Q: What does MACE-MPA-0 (machine-learned potential) give for Y2Si [I4/mcm]?
A: The softest optical mode frequency at q = 0 (negative if unstable) is -139.4 cm-1.

Task: estimate the N12 result for Mg2Cd4TeSSe4 [C2/m] (-2.25% biaxial strain in the (001) plane).
Answer: softest optical mode frequency at q = 0 (negative if unstable) -44.14 cm-1

Task: estimate the HISS result for BeSiAs2 [Pna21].
Answer: softest optical mode frequency at q = 0 (negative if unstable) 94.83 cm-1

Q: What does r2SCAN give for MoIr3 [P63/mmc] (+0.75% biaxial strain in the (0001) plane)?
A: The softest optical mode frequency at q = 0 (negative if unstable) is 97.27 cm-1.

Q: What does r2SCAN give for ordered Ga0.4Al0.6N [Imm2] (at 15 GPa)?
A: The softest optical mode frequency at q = 0 (negative if unstable) is 133.3 cm-1, the average κ_L at 300 K is 143.3 W/(m·K) and the mean phonon thermal conductivity κ_ph at 300 K, excluding phonon-isotope scattering is 153.8 W/(m·K).

Q: What does r2SCAN give for titanium monoboride [Pnma]?
A: The softest optical mode frequency at q = 0 (negative if unstable) is 256.5 cm-1.

Task: estimate the PET-OMat-S (machine-learned potential) result for Hf2ZrInC [P4/mmm] (on the lattice of Hf2TiInC).
Answer: softest optical mode frequency at q = 0 (negative if unstable) 128.8 cm-1

Task: estimate the HSE06 result for ThCr2Si2-type SrRh2As2.
Answer: softest optical mode frequency at q = 0 (negative if unstable) 97.12 cm-1

Task: estimate the PET-MAD-S 1.6 (machine-learned potential) result for BaMg2InGa [I4mm].
Answer: softest optical mode frequency at q = 0 (negative if unstable) 73.36 cm-1

Task: estimate the r2SCAN+rVV10 result for tetragonal lead(II) oxide (+3% biaxial strain in the (110) plane).
Answer: softest optical mode frequency at q = 0 (negative if unstable) 79.87 cm-1

Q: What does optB88-vdW give for Ca2Au2AsSb [P3m1]?
A: The softest optical mode frequency at q = 0 (negative if unstable) is 49.38 cm-1.

Task: estimate the r2SCAN result for BaAl2Te2Se2 [Pnc2].
Answer: softest optical mode frequency at q = 0 (negative if unstable) 29.93 cm-1, orientationally averaged electronic relative permittivity ε_r,∞ 5.297 and isotropically averaged refractive index n(λ → ∞) 2.301